DFT results

Experiment gives NaBa2Nb5O15 (Cmm2) a smallest direct gap of 3.65 eV (single crystal, undoped polydomain crystal, grown from Na-poor composition, optical absorption) and a band gap of 3.47 eV (single crystal, indirect, undoped polydomain crystal, grown from Na-poor composition, optical absorption). Within hybrid DFT (HSE06), tetragonal tungsten bronze NaBa2Nb5O15 [No. 100] is found to have a calculated Eg^dir of 4.06 eV and a bandgap calculated with spin–orbit coupling (SOC) of 4.01 eV.